First-principles data

r2SCAN meta-GGA run on a-InGaZnO4 (cooling rate 3 K/ps), In atom (bonded to 6 O; 3.87 Å from the defect) at an O vacancy (charge 0; the missing O was bonded to 1 In, 1 Ga and 2 Zn; nearest metals In at 1.5 Å, Ga at 1.8 Å, Zn at 2.2 Å, Zn at 2.7 Å and Ga at 3.5 Å) (remark: not checked against measurements; a learned potential made the glass; includes a lasting rearrangement of the glass; with the core hole its sign may differ) finished: initial-state indium 1s core-electron binding energy minus its mean value in the film without defects = 0.01 eV, initial-state In 1s core-level binding energy shift relative to the same atom in the defect-free structure = 0.03 eV